First-principles data

At the PBEsol+DMFT level, the (110) facet of CoRh (#141) (slab thickness = 6.4 Å) shows a largest lasting moment of a d shell in the paramagnet of 1.467 μB, a largest instantaneous moment of a d shell of 1.879 μB and a mass enhancement of the quasiparticles of 3.019.
At the r²SCAN+rVV10 level, a neutral vanadium-on-Mo antisite (next to 6 Te) in ordered MoVS2.5Te1.5 (#156) (36-atom cell, chemical potentials of the pure elements) shows a defect formation energy of 0.01 eV.
At the DFT (r2SCAN) level, the (101) facet of Ru4VZr5 (#123) (slab thickness = 12.7 Å) shows a net moment of 0.18 μB/atom.
At the B1WC level, ordered La3MnIn0.5Ga0.5S7 (#143) (remark: not the ground state; doubtful: it includes the strain energy of another functional's geometry) shows an energy of mixing from La3MnGaS7 and La3MnInS7 in the P63 structure of 1.354 meV/atom.